dissociation of adsorbed N2H4 into adsorbed NH2NH and H on Ru(10-15) with 1.8 preadsorbed ethylbenzene molecules per nm², 1.69 nm² cell, PhEt: ethylbenzene / RPBE//rev-vdW-DF2 (remark: the clean surface's cell may differ in width) / energy of the transition state less that on the clean surface, both relative to the gas 0.41 eV
the reaction Ni(iPr-dad)2* → Ni(CH3CH(CH3)NCHCHNC(CH3)CH3)(iPr-dad)* + H* on Ni/Si-terminated NiSi(111) precovered with 1.3 N(CH3)2 per nm², 1.54 nm² cell, iPr-dad: 1,4-diisopropyl-1,4-diazabutadiene / RPBE//rev-vdW-DF2 / energy of the transition state less that on the clean surface, both relative to the gas 0.89 eV
surface reaction H2O(ads) → OH(ads) + H(ads) on Cp-covered Rh(211) (1.7 Cp nm⁻²), periodic surface cell of 1.78 square nanometres / optB88-vdW//rev-vdW-DF2 (remark: the same calculation in rev-vdW-DF2 missed its lab check on clean surfaces' barriers; the search may have missed a lower arrangement of the layer; the clean surface's cell may differ in width) / energy of the transition state less that on the clean surface, both relative to the gas 0.04 eV
surface reaction Mo(C6H6)(CO)3* → Mo(cyclo[CCHCHCHCHCH])(CO)3* + H* on Mo(110) precovered to 1.7 × 10¹⁴ C6H6 per cm², periodic surface cell of 1.75 square nanometres / rev-vdW-DF2 (remark: this method missed its lab check on clean surfaces' barriers; the barrier may be too high, as the path starts above the reactants' lowest state; the clean surface's value is doubtful; it binds differently on the clean surface) / energy of the transition state less that on the clean surface, both relative to the gas 0.94 eV
the reaction AlCl3* → AlCl2* + Cl* on Al-terminated θ-CuAl2(001) precovered with 2.2 acac per nm², 1.83 nm² cell, acac: acetylacetonate / optB88-vdW//rev-vdW-DF2 (remark: the same calculation in rev-vdW-DF2 missed its lab check on clean surfaces' barriers; the saddle has no imaginary mode on a rigid slab; the surface itself rearranges; counts from the reactant's rearranged layer; the top may be too high, as its layer is in a higher form than the reactant's; the clean surface's cell may differ in width) / energy of the transition state less that on the clean surface, both relative to the gas 0.11 eV
SiH2Cl2* → SiH2Cl* + Cl* on Br-precovered, Si-terminated Mo3Si(110) (7.4 Br/nm²), periodic surface cell of 1.35 square nanometres / rev-vdW-DF2 (remark: this method missed its lab check on clean surfaces' barriers; it binds differently on the clean surface) / energy of the transition state less that on the clean surface, both relative to the gas 3.17 eV
the reaction HCHO* → HCO* + H* on Ir(111) precovered with 1.9 hfac per nm², 1.61 nm² cell, hfac: hexafluoroacetylacetonate / rev-vdW-DF2 (remark: this method missed its lab check on clean surfaces' barriers; the saddle is mainly another motion than the bond's breaking; the clean surface's cell may differ in width; the clean surface's value is doubtful) / energy of the transition state less that on the clean surface, both relative to the gas 0.12 eV
the reaction Si3H8* → SiH3SiH2SiH2* + H* on Co/Si-terminated CoSi(100) precovered with 2.6 acac per nm², 1.56 nm² cell, acac: acetylacetonate / r²SCAN+rVV10//rev-vdW-DF2 (remark: the same calculation in rev-vdW-DF2 missed its lab check on clean surfaces' barriers; the slab's lower magnetic state isn't used; the clean surface's cell may differ in width; the clean surface's value is doubtful) / energy of the transition state less that on the clean surface, both relative to the gas 2.52 eV
H2O* → OH* + H* on a RuSi(110) slab (CsCl type, Ru/Si-terminated) with a preadsorbed O coverage of 13.4 nm⁻², periodic surface cell of 0.97 square nanometres / rev-vdW-DF2 (remark: this method missed its lab check on clean surfaces' barriers; the layer has a lower arrangement that the search missed; the surface itself rearranges; the layer rearranges into a higher form than its reference, and a lower one may exist; may include a further rebuilding of the surface) / energy of the transition state less that on the clean surface, both relative to the gas -0.22 eV